{"formula": "nitrogen in place of oxygen plus added hydrogen close to where amorphous Al2O3 meets the (001) surface of bixbyite-phase In2O3", "case": "distance to interface 1: 7.2 Å, bixbyite In2O3 side", "xc": "HSE06", "remark": "one site in one model; a metastable level; the passivant doesn't stay bonded at the defect; a nearby site is lower; a lower state of another sort isn't counted; includes a wider rearrangement of the stack; an unsure charge correction; its depth differs with its charge; this method missed its lab check", "+5/+4 thermodynamic transition level with respect to the VBM of bixbyite In2O3 [eV]": 1.83}